With r²SCAN+rVV10, we obtain for the (0001) surface plane of Nb4C3Sb2 (No. 164) a work function Φ of 4.49 eV. Calculations on AlZr3Si2Se3 (P-4m2) with r2SCAN meta-GGA yield a modulus of rigidity of 76 GPa and a tensile modulus of 186 GPa.